Task: estimate the r2SCAN+rVV10 result for the band of the skeletal bend at CH bonded to two C and Ir (the 2nd highest in wavenumber of 3 such; 2 modes per cell) at the reacting site before the step C5H5* + H* → CpH (earlier: CpH dissociates at a bond to H) on Ir(111) (clean) (A_cell = 1.0 nm²).
Answer: share of the named motion in the band 74 %

Q: What does r2SCAN+rVV10 give for the band of the bend of HfH bonded to two Cl and two O (mixed with the motion of the slab's own bonds; Si-O stretch of OH bonded to Hf and Si; one mode per cell) at the reacting site after the step O-HfCl3* + H2 → O-HfHCl2* + HCl (earlier: HfCl4 binds at O-H and loses Cl as HCl) on α-cristobalite SiO2(101) with 4.9 single silanols per nm² (1.6 nm² cell) (remark: the product may have lower forms; less sure, as it couples to atoms that were held)?
A: The share of the named motion in the band is 44 %.